First-principles data

Q: What does DD-PBE0 + transition-state theory with r²SCAN prefactors give for hydrogen interstitial (H_i) in a-InGaZnO<sub>4</sub> quenched at a rate of 270 K/ps (168-atom supercell, sample 5) (remark: a learned potential made the glass; the activation energy is too high, to judge by measurements; the highest saddle's energy is only estimated)?
A: The defect diffusivity at 100 °C in charge state +1, as log10(D in cm²/s) is -15.0, the defect diffusivity at 200 °C in charge state +1, as log10(D in cm²/s) is -12.1, the defect diffusivity at 300 °C in charge state +1, as log10(D in cm²/s) is -10.3 and the defect diffusivity at 400 °C in charge state +1, as log10(D in cm²/s) is -9.0.